- Au4Ag3Al (space group P4/mmm), (110) surface, 8.4 Å film: optB88-vdW work function 4.9 eV
- Pd2Si (space group P4/nmm, tetragonal), (100)-oriented surface, 9.3 Å slab: DFT (LDA) work function 4.8 eV; vs experimental value: Pd2Si (P-62m): work function 5.1 eV (approximate mid-value of reported values)
- LaPd2GaGe (space group P4/nmm, tetragonal), (100)-oriented surface, 8.6 Å slab: rev-vdW-DF2 work function 4.0 eV
- Ti2In5, (100) film, about 10 Å thick: DFT-PBEsol (remark: doubtful: the cells may be in different spin or electronic states, so their differences needn't come from the stated change) work function 3.9 eV